First-principles data

We ran BEEF-vdW on ZrTi2Fe3 (P4/mmm) and found that its D(E) averaged from about 0.4 eV below to about 0.4 eV above E_F is 0.594 states/eV per atom.
When an isolated sheet of Ta2WMoO11 (No. 160) (2 monolayers) is calculated with DFT-LDA (remark: doubtful), the ionization energy is 9.19 eV.
When Pd(Mo) in tetragonal barium molybdate(VI) (site fraction 1/4) is calculated with HSE06 hybrid DFT, the substitution energy is 11.92 eV.
When LaRuAsO (P4/nmm) is calculated with HISS, the D(E) averaged from about 0.4 eV below to about 0.4 eV above E_F is 0.198 states/eV per atom.
We ran vdW-DF2 on HfTiInAl (No. 139) and found that its compression modulus is 90 GPa.
We ran GAM on the (010) surface of TbHO2 (P21/m) (3.6 Å film) and found that its electron affinity is 2.98 eV.
When Ge(Al) (next to 6 Al, 3 Hf and 3 Nb) in Hf3NbAl2C2 (No. 156) (site fraction 1/8) is calculated with r²SCAN+SOC, the D(E) averaged from about 0.4 eV below to about 0.4 eV above E_F is 0.297 states/eV per atom.
We ran HSE06 hybrid DFT on Rb2SrSnTe4 (No. 121) and found that its cell volume per atom is 40.2 Å3/atom.